| Crystal | Space group | Theory | Shear elastic modulus [GPa] | Young's modulus E [GPa] |
|---|---|---|---|---|
| UTaO5 | Pbcm | r²SCAN+U | 77 | 202 |